cubic W3Nb [Pm-3m, cubic] was studied in DFT (PBEsol), where its ΔHf equals 0.50 eV per atom.
Within PBE+D3, hexagonal AlB3P4 [P-6m2, hexagonal] is found to have a ΔHf of 0.39 eV per atom.
Within PBE+D3(BJ), orthorhombic TiMo2ReS8 [Imm2, orthorhombic] is found to have a ΔHf of -1.01 eV per atom.
Zn5MnSe2Te4 [Cm] was studied in DFT (PBE), where its ΔHf equals -0.48 eV per atom.
Within DFT (PBEsol), orthorhombic MgGeP2 [Pna21, orthorhombic] is found to have a ΔHf of -0.29 eV per atom.
HfMn [P-6m2] was studied in DFT (PBE), where its ΔHf equals 0.24 eV per atom.
Within DFT-LDA, trigonal Ga2ScB3As6 [P3m1, trigonal] is found to have a ΔHf of 0.04 eV per atom.
monoclinic Al2Zr2O7 [C2/m, monoclinic] was studied in r2SCAN meta-GGA (remark: doubtful), where its ΔHf equals -3.35 eV per atom.
Within DFT (PBEsol), monoclinic GaAl2N3 [Cm, monoclinic] (Cm configuration, 50% heteroatomic pairs) is found to have a ΔHf of -1.22 eV per atom.
Within MACE-MPA-0 (machine-learned potential), orthorhombic La2ZrTiO7 [Cmc21, orthorhombic] is found to have a ΔHf of -3.53 eV per atom.
Within DFT (PBE), rhombohedral LiY3Pd2Cd2 [R-3m, rhombohedral] is found to have a ΔHf of -0.30 eV per atom.
Within rVV10, SnZnS2 [Pm] is found to have a ΔHf of -0.60 eV per atom.
Within PET-OMat-S (machine-learned potential), a sheet of BiSbS3 is found to have a ΔHf of -0.28 eV per atom.
hexagonal InB2Sb3 [P-6m2, hexagonal] was studied in PET-OMAD-S (machine-learned potential) (remark: doubtful: it includes the strain energy of another functional's geometry), where its ΔHf equals 0.58 eV per atom.
Within DFT-LDA, orthorhombic FeGeSi [Fmmm, orthorhombic] (remark: doubtful: it includes the strain energy of another functional's geometry) is found to have a ΔHf of -0.18 eV per atom.
monoclinic Hf2Se3Te [P21/m, monoclinic] was studied in DFT-LDA (remark: doubtful: it includes the strain energy of another functional's geometry), where its ΔHf equals -1.20 eV per atom.
orthorhombic GaAlPSb [Pmm2, orthorhombic] was studied in DFT (PBE), where its ΔHf equals -0.30 eV per atom.
Within DFT (PBEsol), AgGaSn [I4mm] is found to have a ΔHf of 0.04 eV per atom.
trigonal CrMnPSb [P3m1, trigonal] was studied in DFT (PBEsol), where its ΔHf equals -0.13 eV per atom.
Nb2SSe3 [P3m1] was studied in DFT (PBE) (remark: doubtful: it includes the strain energy of another functional's geometry), where its ΔHf equals -0.89 eV per atom.
Within DFT (PBE), trigonal Y3ScIn4Al4N12 [P3m1, trigonal] (remark: doubtful: it includes the strain energy of another functional's geometry) is found to have a ΔHf of -0.72 eV per atom.
Within PBE+U, tetragonal Rb2KMnF7 [P4/mbm, tetragonal] is found to have a ΔHf of -2.90 eV per atom.
Within DFT (PBE), YPdCd [F-43m] is found to have a ΔHf of -0.56 eV per atom.
Within LAK, BaMnZn2 [P4/mmm] (spins ferromagnetic) (remark: doubtful: it includes the strain energy of another functional's geometry) is found to have a ΔHf of 0.03 eV per atom.